Simulation summary

- Si, substitutional copper dopant, charge -2, spin 1/2, about Cs symmetry, nucleus: Si with 4 Si at 2.36 to 2.37 Å, 3.94 Å from the atom with the most spin, mean of 2 alike: PBEsol on HSE06 geometries (remark: the isotropic part lacks core polarization) ²⁹Si Fermi contact term -19.3 MHz, silicon-29 dipolar hyperfine coupling constant (A∥ − A$_{iso}$)/2 -3.34 MHz